compound  symmetry  system  functional  remark  result
Y4Ge3  No. 220  -  PBEsol  -  near-Fermi-level density of states (DOS, window half-width ≈ 0.4 eV) 0.425 states/eV per atom
W4GeSi7  Amm2  In substituting for Si (site 1 of 5), 1 in 21  PBEsol  -  near-Fermi-level density of states (DOS, window half-width ≈ 0.4 eV) 0.193 states/eV per atom
Fe2Co3Ni3  No. 47  -  PBEsol  -  near-Fermi-level density of states (DOS, window half-width ≈ 0.4 eV) 0.905 states/eV per atom; degree of spin polarisation around E_F -50.69 %; maximum spin magnetic moment on a single atom 2.734 Bohr magnetons
Sc2PCl3  No. 123  -  PBEsol  doubtful  near-Fermi-level density of states (DOS, window half-width ≈ 0.4 eV) 0.285 states/eV per atom
Ru3Ni  No. 187  Mn substituting for Ni (Mn_Ni), +1% (0001) epitaxial strain, dopant fraction 1/9  PBE  -  near-Fermi-level density of states (DOS, window half-width ≈ 0.4 eV) 1.065 states/eV per atom; degree of spin polarisation around E_F -1.69 %; total magnetic moment per cell 3.407 Bohr magnetons; maximum spin magnetic moment on a single atom 2.829 Bohr magnetons
lutetium nickel borocarbide  No. 139  Al substituting for Ni (Al_Ni), 25% Al-doped  PBEsol  -  near-Fermi-level density of states (DOS, window half-width ≈ 0.4 eV) 0.352 states/eV per atom
cubic dititanium carbide  -  neutral C vacancy (V_C), 24 atoms/cell  vdW-DF-C09  -  near-Fermi-level density of states (DOS, window half-width ≈ 0.4 eV) 0.721 states/eV per atom
Ge3C  No. 115  Ga substituting for Ge (Ga_Ge) (site 2 of 4), 8.33% Ga-doped  PBE  -  near-Fermi-level density of states (DOS, window half-width ≈ 0.4 eV) 0.124 states/eV per atom
HfTi3C2N2  Pmm2  neutral N vacancy (site 1 of 2), 32-atom cell  LDA  -  near-Fermi-level density of states (DOS, window half-width ≈ 0.4 eV) 0.291 states/eV per atom
CuBrI  P-4m2  -  rVV10  doubtful  near-Fermi-level density of states (DOS, window half-width ≈ 0.4 eV) 0.935 states/eV per atom
nickel disilicide  No. 225  Co substituting for Ni (Co_Ni), 1 out of 8  PBE  -  near-Fermi-level density of states (DOS, window half-width ≈ 0.4 eV) 0.257 states/eV per atom
tetragonal tungsten silicide  -  As substituting for Si (As_Si), 1 out of 18  PBE  -  near-Fermi-level density of states (DOS, window half-width ≈ 0.4 eV) 0.163 states/eV per atom
titanium(III) nitride  -  neutral C at an interstitial site (C_i), 32 atoms/cell  PBE  -  near-Fermi-level density of states (DOS, window half-width ≈ 0.4 eV) 0.385 states/eV per atom
Ca2CuO2Br2  -  neutral Br vacancy (V_Br) in a sheet, 28 atoms/cell  PBE  doubtful  near-Fermi-level density of states (DOS, window half-width ≈ 0.4 eV) 0.087 states/eV per atom
Ni2Cu  No. 164  neutral Cu vacancy (V_Cu), 27 atoms/cell  PBE  -  near-Fermi-level density of states (DOS, window half-width ≈ 0.4 eV) 1.266 states/eV per atom; degree of spin polarisation around E_F -59.77 %; total magnetic moment per cell 9.697 Bohr magnetons; maximum spin magnetic moment on a single atom 0.639 Bohr magnetons
TiSnSe4  P-3m1  Br substituting for Se (next to 3 Ti), 1 in 16  r2SCAN+rVV10  -  near-Fermi-level density of states (DOS, window half-width ≈ 0.4 eV) 0.236 states/eV per atom
calcium pernitride  No. 139  B substituting for N (B_N), 1 out of 16  PBEsol  -  near-Fermi-level density of states (DOS, window half-width ≈ 0.4 eV) 0.428 states/eV per atom
Ti3VSi4  Pmmm  Mn substituting for Ti (site 2 of 3), 16.7% Mn  optB88-vdW  -  near-Fermi-level density of states (DOS, window half-width ≈ 0.4 eV) 0.689 states/eV per atom; degree of spin polarisation around E_F 5.11 %; maximum spin magnetic moment on a single atom 1.802 Bohr magnetons
ZrPtSi2  No. 31  -  PBE  -  near-Fermi-level density of states (DOS, window half-width ≈ 0.4 eV) 0.330 states/eV per atom
B2 IrAl  -  -  optB88-vdW  doubtful  near-Fermi-level density of states (DOS, window half-width ≈ 0.4 eV) 0.259 states/eV per atom
WRe2O9  No. 123  N substituting for O (N_O) (site 1 of 4), 11.1% N-doped  rSCAN  doubtful  near-Fermi-level density of states (DOS, window half-width ≈ 0.4 eV) 0.161 states/eV per atom
MnFeCoSi  No. 216  neutral Mn antisite on the Co site (Mn_Co), 32 atoms/cell  LDA  -  near-Fermi-level density of states (DOS, window half-width ≈ 0.4 eV) 1.011 states/eV per atom; degree of spin polarisation around E_F 17.56 %; total magnetic moment per cell 27.35 Bohr magnetons; maximum spin magnetic moment on a single atom 2.328 Bohr magnetons
SrZn2Sb2  P-3m1  -  PBEsol  -  near-Fermi-level density of states (DOS, window half-width ≈ 0.4 eV) 0.064 states/eV per atom
Hf3InN4  No. 221  P substituting for N (P_N) (next to 6 Hf), 1 out of 16  r²SCAN  -  near-Fermi-level density of states (DOS, window half-width ≈ 0.4 eV) 0.258 states/eV per atom